Simulation summary

| Crystal | System | Functional | Remark | O_i migration barrier, [-101] direction [eV] | O_i migration barrier, [1-21] direction [eV] |
|---|---|---|---|---|---|
| O diffusion along the coincident-site Ir(111)/Si3N4(0001) heterointerface (β-Si3N4) | 25:3 surface unit cells, twist angle 30°, in-plane strain in Si3N4 of 3.2% and 3.2% | r²SCAN | this method missed its lab check; an idealized interface; metastable, as the host can rebuild around the defect; some host atoms leave their sites in the lowest form | 2.59 | 2.59 |